Lu2BaO4 (space group #62), H interstitial defect by DD-RSH-CAM -> transition level above valence band (+1/-1) 4.72 eV, transition level below conduction band (+1/-1) 1.34 eV
α-magnesium pyrovanadate (space group #14), vacant vanadium site, site 4e at 0.36 0.74 0.03 by r²SCAN with HSE06 band edges (remark: further charges may be stable) -> transition level above valence band (-1/-3) 3.93 eV, transition level below conduction band (-1/-3) 0.85 eV, transition level above valence band (-3/-5) 4.60 eV, transition level below conduction band (-3/-5) 0.18 eV